Formula, Symmetry, Method, Remark, Formation energy per atom [eV/atom], observed
AgIn₃As₂Te₂, "P4̄m2, No. 115", LAK, doubtful: it includes the strain energy of another functional's geometry, -0.42, -
Mo₂TaVC₄, "R3̄m, No. 166", MACE-MPA-0 (machine-learned potential), -, -0.20, -
Ti2V2N3, C2/m, r²SCAN, -, -1.51, -
Sn₄SeTe₃, "R3̄m, No. 166", PBEsol, -, -0.33, -
Zn3GeN, Pm-3m, HSE06, -, 0.41, -
BaPdAs, P-6m2, PBEsol, -, -0.95, -
NbMoRh2Pt2Zn2, C222, PBEsol, -, -0.41, -
TiVN, "P4/mmm, No. 123", LDA, -, -1.33, -
CdHg₄Se₅, "I4̄m2, No. 119", PET-OMAD-S+D3(BJ) (machine-learned potential), -, -0.20, -
ZnCdSi₂As₄, "I4̄, No. 82", r²SCAN, -, -0.23, -
HgHCl, P1, r2SCAN+D3(BJ), -, -0.41, -
cubic zirconium oxide, "Fm3̄m, No. 225", RPA@r2SCAN, -, -3.65, ZrO2 (phase not stated): formation enthalpy = -1097.5 kJ/mol (298 K)
PtPdPb, C2/m, r2SCAN+SOC, -, -0.11, -
TaNb₂MoCo₂, "Fmm2, No. 42", r²SCAN, -, -0.08, -
LiSnAs, "P3m1, No. 156", LDA, -, -0.31, -
TaAl₂W₃, "P4/mmm, No. 123", RPA@r2SCAN, -, 0.11, -
BaCuAgGeS3Se, P1, PET-OMat-S (machine-learned potential), -, -0.77, -
Ta₄CN₃, "Pm, No. 6", PBEsol, -, -0.88, -
SrAg2GeP, I4mm, HSE06, doubtful: it includes the strain energy of another functional's geometry, -0.44, -
ZrWSi, "Fmmm, No. 69", LDA, doubtful: it includes the strain energy of another functional's geometry, -0.49, -
CsNO₂ (caesium nitrite), "Imm2, No. 44", LDA, -, -1.19, "CsNO2 (Pm-3m): formation enthalpy = -85 kcal/mol, or -0.921 eV/atom (298 K)"
Au2CuPS4, I-4, PET-OMAD-S (machine-learned potential), -, -0.10, -
Li₄ZnN₂, "R3̄m, No. 166", PET-OMat-S (machine-learned potential), -, -0.45, -
InAl2BAs4, P3m1, TM, -, -0.03, -